First-principles data

DFT (r2SCAN) gives the (010) surface plane of InGa4As4Sb in Cm, No. 8 (slab thickness = 8.2 Å) a CBM depth below vacuum of 3.84 eV.

Stillinger-Weber (force field) predicts that the (100) surface plane of ordered HgSe0.5Te0.5 in Pmn21, No. 31 (slab thickness = 13.4 Å) has a surface energy of 0.46 J m-2.

MS0 gives the neutral V_B defect in CaPt3PdB in P6/mmm, No. 191 (36-atom host supercell, chemical potentials taken from the elemental phases) (remark: doubtful: it includes the strain energy of another functional's geometry) a formation energy E_f of 1.31 eV.

vdW-DF-C09 gives the neutral Li_i defect in RbLuO2 in P63/mmc, No. 194 (32-atom host supercell, chemical potentials taken from the elemental phases) (remark: doubtful: it includes the strain energy of another functional's geometry) a formation energy E_f of 2.30 eV.

hybrid DFT (HSE06) predicts that Nb substituting for W in TiWO5 in Pmm2 (25% Nb) has a calculated max. energy gap near EF of 1.601 eV and a calculated E_LUMO − E_HOMO of 0.000 eV.

DFT (r2SCAN) gives CrWCo10 in Cm, No. 8 (remark: doubtful) a calculated energy band gap of 0.00 eV.

r2SCAN+rVV10 gives MgTl2MnF6 in Fm-3m, No. 225 a calculated max. energy gap near EF of 3.031 eV and a calculated E_LUMO − E_HOMO of 3.031 eV.

DFT (r2SCAN) gives the (110) surface plane of BaSc4Al5 in P4/mmm, No. 123 (slab thickness = 9.8 Å) an electron work function of 3.01 eV.

DFT (PBEsol) gives MnFeAu4Ag12 in P-1, No. 2 a K0 of 132 GPa.

DFT (r2SCAN) gives Mg3CdPt6Si2 in R3m, No. 160 an enthalpy of formation of -0.79 eV/atom.

hybrid DFT (HSE06) predicts that the (10-10) surface plane of SrZnO2 in P3121, No. 152 (slab thickness = 6.5 Å) has an ionization potential of 5.17 eV.

hybrid DFT (HSE06) predicts that the Au_Co defect (site 3 of 4) in Ta2Nb2RuCo7 in C2/m, No. 12 (substituted fraction x = 1/21) (remark: doubtful: it includes the strain energy of another functional's geometry) has a substitution energy E_sub of 0.21 eV.